Q: What does PBEsol give for a slab cut parallel to the (001) plane of CsBH4 (≈14-Å-thick layer, indices in the ordered crystal's lattice basis)?
A: The EA is 1.1 eV.

Q: What does r2SCAN+SOC give for the (110) face of ScSeS (P-1, no. 2) (film thickness 11.5 Å)?
A: The EA is 4.6 eV.

Q: What does r2SCAN+rVV10 give for the (11-20) face of Ge3Si2C (P3m1, no. 156) (film thickness 9.2 Å)?
A: The EA is 4.6 eV.

Q: What does LDA give for a 2D form of AsSe2 (C2/m, no. 12) (number of layers: 1)?
A: The EA is 4.2 eV.

Q: What does HSE06 give for the (100) face of Sr2TiO3F2 (P4/nmm, no. 129) (film thickness 9.4 Å)?
A: The EA is 2.0 eV.

Task: estimate the r2SCAN result for mercury replacing gallium (Hg_{Ga}) (site 2 of 6) in a sheet of Ga6Te5Se (1 out of 18) (remark: doubtful).
Answer: EA 5.0 eV

Q: What does HSE06 give for the (010) face of magnesium copper indium telluride (MgCuInTe3) (Cm, no. 8) (film thickness 8.9 Å)?
A: The EA is 3.5 eV.

Q: What does PBEsol give for the (100) surface of NaBGeO4 (I-4) (7.2 Å film)?
A: The EA is 2.4 eV.

Q: What does HSE06 give for a 2D form of Ga4TeSeS2 (remark: doubtful)?
A: The EA is 3.6 eV.

Task: estimate the HSE06 result for the (010) surface of MgZn4Se4Te (Cm) (4.1 Å film).
Answer: EA 2.9 eV

Task: estimate the PBEsol result for the (010) face of lithium niobium oxide (Li2NbO3) (C2/m, no. 12) (film thickness 13.2 Å).
Answer: EA 3.3 eV

Q: What does PBEsol give for the (100) face of strontium cadmium oxide (Sr2CdO3) (Immm, no. 71) (film thickness 10.6 Å)?
A: The EA is 2.9 eV.